Computed values

formula	system	functional	highest harmonic wavenumber [cm-1]
aqueous [Cu(C2O4)2(H2O)]²⁻	square pyramidal, doublet, ligand bound by 4 carboxyl O; ligand, in any protonation state: oxalate	B3LYP-D4/C-PCM with no outer waters	3839
[In(C2H4NO2)(OH)(H2O)3]⁺ dissolved in water	distorted octahedral, singlet, ligand bound by 1 amine N and 1 carboxyl O; ligand, in any protonation state: glycinate	B3LYP-D4/C-PCM with no outer waters	3811
[ZrF3(H2O)5]⁺ dissolved in water	distorted square antiprismatic, singlet	B3LYP-D4/C-PCM with no outer waters	3829
aqueous-phase C3H2O4²⁻	singlet; ligand, in any protonation state: malonate	B3LYP-D4/C-PCM with no outer waters	3112
[Ni(NH3)6]2+ (solvent: water)	spin-1 octahedral complex	B3LYP-D4/C-PCM with no outer waters	3570
[Fe(C4H4O6)(H2O)4]⁺ dissolved in water	octahedral, sextet, ligand bound by 1 alcohol O and 1 carboxyl O, protonated at alcohol O and carboxyl O; ligand, in any protonation state: L-tartrate	B3LYP-D4/C-PCM with no outer waters	3816
[Sb(OH)3] in water	trigonal pyramidal, S = 0	B3LYP-D4/C-PCM with no outer waters	3773